Computed values

With r2SCAN, we obtain for monoclinic HfZrSn₂S₈ (C2/m, monoclinic) a mean atomic volume of 23.7 Å³ per atom.
With PBEsol, we obtain for L1₁-ordered PtCu (101̄0) (thickness t = 6.3 Å) (remark: doubtful: it includes the strain energy of another functional's geometry) a specific surface energy of 2.16 J m⁻².
Calculations on chalcopyrite ZnSiP₂ (110) (I4̄2d, tetragonal) (thickness t = 5.7 Å) with PBE (remark: doubtful: it includes the strain energy of another functional's geometry) yield a specific surface energy of 0.85 J m⁻².
With PBEsol, we obtain for hexagonal NaSnSb (101̄0) (P6₃mc, hexagonal) (thickness t = 3.7 Å) an ionization potential (IP) of 4.62 eV.